At the LDA level, BrCl2K3 (P-6m2) (ordering with P-6m2 symmetry, 19% of pairs unlike) (remark: doubtful: it includes the strain energy of another functional's geometry) shows a total energy with respect to the P-6m2 configuration with 38% unlike-atom pairs of -1.829 meV/atom.